Calculations on Mg2CdS2Te (space group Cmc21) (+4.5% biaxial strain in the (001) plane) with hybrid DFT (HSE06) yield a computed smallest direct gap of 2.836 eV, a strain energy per atom of 26.05 meV atom⁻¹ and a mean biaxial stress (tension positive) of 3.361 GPa. With DFT (r2SCAN), we obtain for YNiSe3 (space group Pnma) (remark: doubtful: it includes the strain energy of another functional's geometry) a formation energy of -1.11 eV per atom. Calculations on InAlZnS2Te2 (space group C2, no. 5) with DFT (PBEsol) yield a computed smallest direct gap of 0.945 eV. With hybrid DFT (HSE06), we obtain for HfNb2Pd15Si3 (space group Cmmm) (+1.6% uniaxial strain along [010], other dimensions held) a density of states N(E) averaged over approximately EF ± 0.4 eV of 0.459 states/eV per atom. Calculations on Nb4Se3S5 (space group Cm, no. 8) (Cm ordering, 58% unlike pairs) with DFT (r2SCAN) yield a density of states N(E) averaged over approximately EF ± 0.4 eV of 0.518 states/eV per atom. Calculations on TiHfYKO6 (space group F-43m, no. 216) (lattice fixed to that of KLaHfTiO6) with hybrid DFT (HSE06) yield a computed E_gap of 3.73 eV. With DFT (PBEsol), we obtain for LaBaNaBr6 (space group P3, no. 143) a computed E_gap of 3.23 eV. With WC, we obtain for ZnCd2Mg2Se5 (space group Imm2, no. 44) (remark: doubtful: it includes the strain energy of another functional's geometry) a formation energy of -0.82 eV per atom. With DFT (PBEsol), we obtain for AlNiLa2O6 (space group R-3, no. 148) (spins antiparallel between neighbouring (10-11) planes) a magnetic moment of 0.00 μB/atom. Calculations on ScAgTe2 (space group I-42d, no. 122) with TM yield a computed smallest direct gap of 1.634 eV. With hybrid DFT (HSE06), we obtain for SiO2 (space group Cc, no. 9) (remark: doubtful) a harmonic mean of the directional hole effective masses of 2.364 m_0. With PET-OMat-S (machine-learned potential), we obtain for AlRu5Ta4 (space group P4/mmm, no. 123) a formation energy of -0.44 eV per atom. With PET-MAD-S 1.6+D3(BJ) (machine-learned potential), we obtain for C6H11NO2 (space group P-1, no. 2) (under uniaxial strain of +1% in the [010] direction) (remark: doubtful: a label or description may not fit the structure that was computed) a uniaxial stress σ (positive in tension) of 0.062 GPa. Calculations on LaNaK2F6 (space group I4/m, no. 87) with DFT (r2SCAN) yield a mean atomic volume of 17.8 Å3/atom. Calculations on ReHf2S3Se3 (space group Cm, no. 8) with rev-vdW-DF2 yield a computed E_gap of 0.00 eV. With hybrid DFT (HSE06), we obtain for Sn2Ir2SeS (space group Pc, no. 7) a shortest bond length from S to its first coordination sphere of 2.344 Å and a maximum first-shell S–neighbour separation r_max of 2.656 Å. With hybrid DFT (HSE06), we obtain for Au2NaK3As2 (space group Pm, no. 6) (pressurized to 8 GPa) a computed smallest direct gap of 1.421 eV. With DFT (r2SCAN), we obtain for Cr2VTa5 (space group I4/mmm, no. 139) (biaxial ε∥ = +1.5%, (110) plane) an a-axis length of 4.423 Å, a cell length c of 13.11 Å, a crystallographic density Dx of 13.73 g/cc, a mean nearest-neighbour (NN) spacing of 2.717 Å, a shortest bond length from Ta to its first coordination sphere of 2.683 Å and a maximum first-shell Ta–neighbour separation r_max of 3.501 Å. Calculations on Au8Li (space group I4/mmm) with DFT (r2SCAN) yield a bulk modulus B of 136 GPa. With SOGGA, we obtain for V2MoSe6 (space group P-6m2) (remark: doubtful: it includes the strain energy of another functional's geometry) a formation energy of -0.71 eV per atom. With DFT (r2SCAN), we obtain for Cu2Mg2Cd3As4 (space group P-3m1, no. 164) a density of states N(E) averaged over approximately EF ± 0.4 eV of 0.164 states/eV per atom. Calculations on La2CaO4 (space group Fd-3m, no. 227) with DFT (PBEsol) yield an effective mass of electrons of 0.88 m_0. Calculations on Pt2Pd3Co4 (space group C2/m, no. 12) with DFT (r2SCAN) yield a density of states N(E) averaged over approximately EF ± 0.2 eV of 0.743 states/eV per atom, a spin polarisation near the Fermi level of -64.77 % and a largest atomic spin magnetic moment of 2.174 Bohr magnetons. With DFT (r2SCAN), we obtain for OsSrF6 (space group R-3, no. 148) (remark: doubtful: the run may have ended in a false, metastable or unconverged electronic or spin state) a lowest Γ-point phonon frequency excluding acoustic modes (imaginary reported as negative) of -897.2 cm⁻¹.